Simulation summary

Compound	Symmetry	System	Method	Atomic volume [Å³ per atom]
In5Sb4Bi	R3m, rhombohedral	(0001) biaxial strain, ε = +0.8%	PBE+D3(BJ)	36.4